When the cesium potassium lithium bromide Cs2KLiBr4 [No. 121] is calculated with a learned potential, harmonic, on a structure that the potential relaxed and DFT didn't, the lowest Γ-point optical phonon frequency from a machine-learned potential (negative if imaginary) is 46 cm^-1, the ω_max(Γ) (MLIP, no LO-TO splitting) is 267 cm^-1, the minimum phonon frequency over cell-doubling q-points with a machine-learned interatomic potential (negative values denote imaginary frequencies) is -33 cm^-1, the largest imaginary phonon frequency from a machine-learning potential (given as negative, 0 if none) is -33 cm^-1 and the phonon ω_max (MLIP) is 289 cm^-1. We ran a learned potential, harmonic, on a structure that the potential relaxed and DFT didn't on SiH3Cl (monochlorosilane) [No. 36] and found that its lowest Γ-point optical phonon frequency from a machine-learned potential (negative if imaginary) is 55 cm^-1, its ω_max(Γ) (MLIP, no LO-TO splitting) is 2317 cm^-1, its minimum phonon frequency over cell-doubling q-points with a machine-learned interatomic potential (negative values denote imaginary frequencies) is 28 cm^-1, its largest imaginary phonon frequency from a machine-learning potential (given as negative, 0 if none) is 0 cm^-1, its phonon ω_max (MLIP) is 2322 cm^-1 and its mean phonon frequency ⟨ω⟩ (MLIP) is 811 cm^-1. We ran PET-MAD, harmonic (on a structure that the potential relaxed and DFT didn't) on LaOF [F-43m] and found that its lowest Γ-point optical phonon frequency from a machine-learned potential (negative if imaginary) is 228 cm^-1, its ω_max(Γ) (MLIP, no LO-TO splitting) is 354 cm^-1, its minimum phonon frequency over cell-doubling q-points with a machine-learned interatomic potential (negative values denote imaginary frequencies) is 90 cm^-1, its largest imaginary phonon frequency from a machine-learning potential (given as negative, 0 if none) is 0 cm^-1, its phonon ω_max (MLIP) is 464 cm^-1 and its mean phonon frequency ⟨ω⟩ (MLIP) is 244 cm^-1. We ran PET-MAD, harmonic (on a structure that the potential relaxed and DFT didn't) on NbNaOBr4 [No. 1] and found that its lowest Γ-point optical phonon frequency from a machine-learned potential (negative if imaginary) is 47 cm^-1, its ω_max(Γ) (MLIP, no LO-TO splitting) is 716 cm^-1, its minimum phonon frequency over cell-doubling q-points with a machine-learned interatomic potential (negative values denote imaginary frequencies) is -7 cm^-1 and its phonon ω_max (MLIP) is 914 cm^-1.